- BaCo₂Ga₉ in P6/mmm: r2SCAN lightness (L*) 83, a* 0.00, CIELAB b* 4, metric chroma C*ab 4
- V2RhPt in P4/mmm: r2SCAN lightness (L*) 84, a* 0.00, CIELAB b* 0.00, metric chroma C*ab 1